Simulation summary

## T-phase (P42/nmc) ZrO2 (100) film with 8 layers of metal ions and vacuum on both sides, hkl for a 3.6 × 3.6 × 5.2 Å cell, surface substitution of 1 × (2 N for 3 O) per 37 Å² cell per side
r2SCAN+rVV10 results
remark: the same calculation in HSE06 missed its lab check; it may have no barrier to the lower form; only metastable; the k-mesh can miss a band edge
IE from the bulk valence band edge (two-face mean): 6.42 eV

## T-phase (P42/nmc) HfO2 (001) film with 6 layers of metal ions and vacuum on both sides, indices referred to a 3.6 × 3.6 × 5.2 Å cell, 2 O adsorbed as peroxide per 25 Å² surface cell on each side
HSE06 on r2SCAN+rVV10 geometries results
remark: not checked against measurements; it may have no barrier to the lower form; only metastable; the k-mesh can miss a band edge
higher of the two faces' vacuum levels minus the valence band edge energy: 8.73 eV
ionization potential (IP) at the face with the lower vacuum level: 7.09 eV
EA (higher-vacuum-level surface): 4.62 eV
electron affinity χ at the face with the lower vacuum level: 2.98 eV
theoretical band-gap energy (counting any surface states): 4.11 eV

## unsupported 8-cation-layer (011) slab cleaved from ferroelectric o-Hf0.5Zr0.5O2 (Pca21), polar axis c, Hf and Zr in alternate planes, with 1 × (O replaced by N on the positive face and H⁺ added on the negative face) per 37 Å² cell
r2SCAN+rVV10 results
remark: not checked against measurements; sensitive to the arrangement of H; the k-mesh can miss a band edge
ionisation energy of the positively polarised face: 5.95 eV
ionisation energy I of the surface with negative bound charge: 5.68 eV
electron affinity (positive polarization face): 2.08 eV
χ (P⁻ surface): 1.81 eV
theoretical band-gap energy (counting any surface states): 3.87 eV